Calculated properties

the reaction Al(CH3)3* → Al(CH3)2* + CH3* on Al/Ni-terminated NiAl(110) precovered with 1.2 iPr-dad per nm², 1.64 nm² cell, iPr-dad: 1,4-diisopropyl-1,4-diazabutadiene
functional: harmonic transition-state theory on optB88-vdW//rev-vdW-DF2
remark: the same calculation in rev-vdW-DF2 missed its lab check on clean surfaces' barriers
log10 of the forward rate constant in s⁻¹ at 200 °C: 9.5
log10 of the forward rate constant in s⁻¹ at 300 °C: 10.0
log10 of the forward rate constant in s⁻¹ at 400 °C: 10.4
base-10 logarithm of the per-site reverse rate constant in s⁻¹ at 300 °C and unit coverages: 10.5
decadic logarithm of the reactive sticking coefficient at 300 °C in the absence of blocking by the layer: 0.0

scission of Me-amd* into CH$_3$NC(CH$_3$)NCH$_2$* and H* on CoSi$_2$(110) (Co/Si-terminated), Me-amd: N,N'-dimethylacetamidinate
functional: harmonic transition-state theory on RPBE//rev-vdW-DF2
log10 of the forward rate constant in s⁻¹ at 200 °C: 2.5
log10 of the forward rate constant in s⁻¹ at 300 °C: 4.2
log10 of the forward rate constant in s⁻¹ at 400 °C: 5.4
base-10 logarithm of the per-site reverse rate constant in s⁻¹ at 300 °C and unit coverages: 3.2

the reaction SiH3Cl* → SiH2Cl* + H* on Ru/Si-terminated CsCl-type RuSi(110) precovered with 7.2 Cl per nm², 0.97 nm² cell
functional: harmonic transition-state theory on r²SCAN+rVV10//rev-vdW-DF2
remark: the same calculation in rev-vdW-DF2 missed its lab check on clean surfaces' barriers; the layer rearranges into a higher form than its reference, and a lower one may exist; the surface itself rearranges
log10 of the forward rate constant in s⁻¹ at 200 °C: 9.4
log10 of the forward rate constant in s⁻¹ at 300 °C: 10.0
log10 of the forward rate constant in s⁻¹ at 400 °C: 10.5

step Mo((CH$_3$)$_3$CN)2(N(CH$_3$)$_2$)2* ⟶ Mo((CH$_3$)$_3$CN)(N(CH$_3$)$_2$)2* + (CH$_3$)$_3$CN* over Mo(110) bearing 9.1 × 10¹⁴ CO cm⁻², 1.75 nm² surface supercell
functional: harmonic transition-state theory on optB88-vdW//rev-vdW-DF2
remark: the same calculation in rev-vdW-DF2 missed its lab check on clean surfaces' barriers; the barrier may be far too high, as the path may not begin at the reactant's lowest pose; the layer rearranges into a higher form than its reference, and a lower one may exist; only an estimate, as no saddle converged; may be too fast, as any rise to the separated fragments isn't counted
log10 of the forward rate constant in s⁻¹ at 200 °C: -28.4
log10 of the forward rate constant in s⁻¹ at 300 °C: -21.8
log10 of the forward rate constant in s⁻¹ at 400 °C: -17.2
decadic logarithm of the reactive sticking coefficient at 300 °C in the absence of blocking by the layer: -31.6

elementary step SiH$_3$N(CH$_3$)$_2$* → N(CH$_3$)$_2$* + SiH$_3$* on the Si-terminated C54-TiSi$_2$(111) slab bearing 1.7 C$_6$H$_6$ species per nm², 1.82 nm² surface supercell
functional: harmonic transition-state theory on RPBE//rev-vdW-DF2
remark: the barrier may be too high, as the path starts above the reactants' lowest state; may be too fast, as any rise to the separated fragments isn't counted
log10 of the forward rate constant in s⁻¹ at 200 °C: 8.9
log10 of the forward rate constant in s⁻¹ at 300 °C: 9.6
log10 of the forward rate constant in s⁻¹ at 400 °C: 10.0

reaction RuCp2* → Ru(Cp)* + (Cp)* on Al-terminated RuAl(100) precovered with 22.3 Ru per nm², 1.61 nm² surface supercell
functional: harmonic transition-state theory on rev-vdW-DF2
remark: this method missed its lab check on clean surfaces' barriers; an adsorbate's ring lies on the surface, and has nearly left its metal; it may split as it lands; the program warned about an electronic state; the search may have missed a lower arrangement of the layer; may be too fast, as any rise to the separated fragments isn't counted
log10 of the forward rate constant in s⁻¹ at 200 °C: 11.6
log10 of the forward rate constant in s⁻¹ at 300 °C: 11.8
log10 of the forward rate constant in s⁻¹ at 400 °C: 11.9

the reaction Rh(MeCp)(chd)* → Rh(MeCp)* + chd* on Rh(100), chd: 1,3-cyclohexadiene
functional: harmonic transition-state theory on r²SCAN+rVV10//rev-vdW-DF2
remark: the same calculation in rev-vdW-DF2 missed its lab check on barriers; an adsorbed state has a lower form, perhaps behind a barrier; the path may rise further; only an estimate, as no saddle converged
log10 of the forward rate constant in s⁻¹ at 200 °C: 8.3
log10 of the forward rate constant in s⁻¹ at 300 °C: 9.0
log10 of the forward rate constant in s⁻¹ at 400 °C: 9.5

CH$_3$CH$_2$I(ads) → CH$_3$CHI(ads) + H(ads) on Ir(111) at a F precoverage of 11.6 nm⁻², 1.03 nm² surface supercell
functional: harmonic transition-state theory on rev-vdW-DF2
remark: this method missed its lab check on clean surfaces' barriers
log10 of the forward rate constant in s⁻¹ at 200 °C: 4.9
log10 of the forward rate constant in s⁻¹ at 300 °C: 6.1
log10 of the forward rate constant in s⁻¹ at 400 °C: 7.0
base-10 logarithm of the per-site reverse rate constant in s⁻¹ at 300 °C and unit coverages: 5.2

the reaction Mo(NH2)Br3* + H* → Mo(NH2)Br2* + HBr* on Mo/N-terminated β-Mo2N(001)
functional: harmonic transition-state theory on optB88-vdW//rev-vdW-DF2
remark: the same calculation in rev-vdW-DF2 missed its lab check on barriers; the path's real top is probably higher; only an estimate, as no saddle converged
log10 of the forward rate constant in s⁻¹ at 200 °C, per site at unit coverages: -14.7
log10 of the forward rate constant in s⁻¹ at 300 °C, per site at unit coverages: -10.0
log10 of the forward rate constant in s⁻¹ at 400 °C, per site at unit coverages: -6.8
base-10 logarithm of the per-site reverse rate constant in s⁻¹ at 300 °C and unit coverages: 8.0

Ti(C$_6$H$_6$)* dissociation to Ti* + C$_6$H$_6$* over Si/Ti-terminated Ti$_5$Si$_3$(0001)
functional: harmonic transition-state theory on rev-vdW-DF2
remark: this method missed its lab check on barriers; the program warned about an electronic state
log10 of the forward rate constant in s⁻¹ at 200 °C: 3.0
log10 of the forward rate constant in s⁻¹ at 300 °C: 4.7
log10 of the forward rate constant in s⁻¹ at 400 °C: 5.9
base-10 logarithm of the per-site reverse rate constant in s⁻¹ at 300 °C and unit coverages: 8.2

CF$_3$C(O)CC(CF$_3$)O* → CF$_2$C(O)CC(CF$_3$)O* + F* step on a θ-CuAl$_2$(101) slab with mixed Al/Cu termination
functional: harmonic transition-state theory on rev-vdW-DF2
remark: this method missed its lab check on barriers
log10 of the forward rate constant in s⁻¹ at 200 °C: 10.5
log10 of the forward rate constant in s⁻¹ at 300 °C: 10.9
log10 of the forward rate constant in s⁻¹ at 400 °C: 11.2
base-10 logarithm of the per-site reverse rate constant in s⁻¹ at 300 °C and unit coverages: -2.4

SiH$_2$I$_2$* → SiH$_2$I* + I* on Cl-precovered Ni/Si-terminated NiSi(111) (6.9 Cl/nm²), 1.16 nm² surface supercell
functional: harmonic transition-state theory on RPBE//rev-vdW-DF2
remark: it may split as it lands; the barrier may be too low, as DFT didn't follow the whole path; the reactant is unbound in this method, so this means little
log10 of the forward rate constant in s⁻¹ at 200 °C: -8.7
log10 of the forward rate constant in s⁻¹ at 300 °C: -5.0
log10 of the forward rate constant in s⁻¹ at 400 °C: -2.4